{"formula": "CdHfF6", "sg": "R-3, No. 148", "case": "lattice fixed to that of CoHfF6", "xc": "HSE06 hybrid DFT", "calculated band gap [eV]": 8.01}
{"formula": "VSn2Se6", "sg": "C2/m, No. 12", "case": "uniaxial [010] strain of +3%", "xc": "HSE06+D3(BJ)", "calculated band gap [eV]": 0.00}
{"formula": "LiNbO3-type MgTiO3", "sg": "R3c", "case": "+1% biaxial strain in the (0001) plane", "xc": "DD-RSH-CAM", "calculated band gap [eV]": 6.63, "measured": "unstrained MgTiO3 (geikielite, R-3): band gap = 3.7 eV"}
{"formula": "keatite (SiO2)", "sg": "P43212", "case": "-4.5% uniaxial strain along [110], other dimensions held", "xc": "HSE06 hybrid DFT", "calculated band gap [eV]": 7.56, "measured": "unstrained SiO2 (hexagonal, P3121): band gap = 8.9 eV (direct)"}
{"formula": "germanium disulfide", "sg": "I-42d, No. 122", "case": "+1% biaxial strain parallel to (100)", "xc": "DD-RSH-CAM", "calculated band gap [eV]": 4.50, "measured": "unstrained GeS2 (amorphous): optical gap = 3.07 eV"}
{"formula": "LaNd2SnO", "sg": "P4/mmm, No. 123", "case": "-1% biaxial strain parallel to (001)", "xc": "HSE06 hybrid DFT", "calculated band gap [eV]": 0.00}
{"formula": "K5CuAs2", "sg": "R-3m", "xc": "MN15-L", "calculated band gap [eV]": 0.83}
{"formula": "Y2TaN3O", "sg": "Immm, No. 71", "case": "lattice fixed to that of La2TaN3O", "xc": "HSE06 hybrid DFT", "calculated band gap [eV]": 1.47}
{"formula": "B2NAs", "case": "2D sheet", "xc": "HSE06 hybrid DFT", "calculated band gap [eV]": 2.16}
{"formula": "TiAuAl", "sg": "P63/mmc, No. 194", "case": "-0.75% biaxial strain parallel to (10-10)", "xc": "r2SCAN meta-GGA", "calculated band gap [eV]": 0.00}
{"formula": "CdGaSbS", "sg": "R3m, No. 160", "case": "-1.5% biaxial strain parallel to (11-20)", "xc": "r2SCAN meta-GGA", "calculated band gap [eV]": 0.52}
{"formula": "silicon diselenide", "sg": "I-42d, No. 122", "case": "pressurized to 6 GPa", "xc": "TASK", "calculated band gap [eV]": 2.75, "measured": "SiSe2 (phase not stated) at ambient pressure: band gap = 2.4 eV"}
{"formula": "germanium carbide", "sg": "P3m1, No. 156", "case": "lattice fixed to that of SiC", "xc": "DSH", "calculated band gap [eV]": 2.97}
{"formula": "SbGa3N2As2", "sg": "Cm, No. 8", "case": "pressurized to 3 GPa", "xc": "HSE06 hybrid DFT", "calculated band gap [eV]": 0.00}
{"formula": "TaIrCo2", "sg": "Amm2, No. 38", "xc": "SOGGA", "calculated band gap [eV]": 0.00}
{"formula": "Hf2Si", "sg": "I4/mcm", "case": "-1.5% uniaxial strain along [100]", "xc": "SCAN", "calculated band gap [eV]": 0.00}
{"formula": "Cs3TeO3F3", "sg": "R3, No. 146", "xc": "DFT (PBEsol)", "calculated band gap [eV]": 2.78}
{"formula": "NiPdIn2", "sg": "Pmm2, No. 25", "xc": "HSE06 hybrid DFT", "calculated band gap [eV]": 0.00}
{"formula": "C4H10Se", "sg": "P21, No. 4", "case": "pressurized to 3 GPa", "xc": "r²SCAN+D3(BJ)", "calculated band gap [eV]": 3.69}
{"formula": "C2H5PO2", "sg": "P1, No. 1", "case": "pressurized to 4 GPa", "xc": "HSE06+D3(BJ)", "calculated band gap [eV]": 6.27}
{"formula": "Cu8GaGe2", "sg": "Immm", "case": "on the lattice of Ni8GaGe2", "xc": "r2SCAN meta-GGA", "calculated band gap [eV]": 0.00}
{"formula": "BaRh3Sn2", "sg": "P6/mmm", "case": "-1% biaxial strain in the (11-20) plane", "xc": "HSE06 hybrid DFT", "calculated band gap [eV]": 0.00}
{"formula": "Ta2IrO6", "sg": "P-3m1, No. 164", "xc": "r²SCAN+rVV10", "calculated band gap [eV]": 0.00}
{"formula": "Hf3Zr3Ta2N2", "sg": "Fmmm, No. 69", "xc": "DFT (PBEsol)", "calculated band gap [eV]": 0.00}
{"formula": "LaYSn2Sb2O12", "sg": "P31m", "xc": "TM", "calculated band gap [eV]": 2.24}
{"formula": "Mo3S4Se2", "sg": "Cm, No. 8", "xc": "GW (G0W0 from HSE06)", "calculated band gap [eV]": 1.47}
{"formula": "HfPd8", "sg": "I4/mmm, No. 139", "xc": "HSE06 hybrid DFT", "calculated band gap [eV]": 0.00}
{"formula": "zirconium disilicide", "sg": "Cmcm, No. 63", "case": "pressurized to 5 GPa", "xc": "DFT (PBEsol)", "calculated band gap [eV]": 0.00, "measured": "ZrSi2 (Cmcm) at ambient pressure: band gap = 0 eV (metallic, no gap)"}
{"formula": "In2Al4As3P3", "sg": "P3m1", "case": "+0.75% biaxial strain in the (0001) plane", "xc": "DFT (PBEsol)", "calculated band gap [eV]": 0.78}
{"formula": "Hf2TiPd2Ni2P4", "sg": "Pm, No. 6", "case": "pressurized to 8 GPa", "xc": "HSE06 hybrid DFT", "calculated band gap [eV]": 0.00}
{"formula": "TaPt3Se8", "sg": "C2/m", "case": "-1.6% uniaxial strain along [001]", "xc": "HSE06+D3(BJ)", "calculated band gap [eV]": 0.00}
{"formula": "Ca2Cu2PAs", "sg": "P-6m2", "xc": "DFT-LDA", "calculated band gap [eV]": 0.00}